First-principles data

HSE06 run on orthorhombic N1 Te1 Ti3 (space group No. 63), tungsten substitutional on titanium (site 2 of 2), 1/18 substitution finished: substitution energy = 2.1 eV
PBEsol run on monoclinic Hg1 Mg2 S1 Se3 Zn1 (space group No. 6) finished: hole mass (harmonic mean over directions) = 0.247 m_e, shear modulus (Hill average) = 17.18 GPa, Young's modulus (Hill average) = 46.64 GPa, highest zone-centre vibration of the computed cell = 336.6 cm⁻¹, energy of mixing from Mg3HgSSe3 and Zn3HgSSe3 in the Pm structure = -8.486 meV/atom, Poisson's ratio (Hill average) = 0.357
r2SCAN run on tetragonal La1 Mg8 (110) surface (space group No. 139), 13.6 Å slab finished: work function = 3.4 eV
r2SCAN run on tetragonal C1 Ca1 Ge2 Mo2 (space group No. 123), neutral vacant molybdenum site, 24-atom host supercell, chemical potentials taken from the elemental phases finished: defect formation energy = 2.9 eV
HSE06 run on trigonal Ir1 Sn1 (space group No. 164), lithium substitutional on iridium, 1/18 substitution finished: density of states within about 0.4 eV of the Fermi level = 0.309 states/eV per atom
MS-B86bl run on AlN (space group F-43m), Mo substituting for Al, 1 in 16 finished: substitution energy = 5.6 eV
rVV10 run on rhombohedral P1 Se2 Ti2 (space group No. 166), 2D slab, N = 2 layers finished: work function = 5.5 eV
PBEsol run on tetragonal Al1 Cu1 Ni2 (space group No. 139) finished: elastic Debye temperature = 478.4 K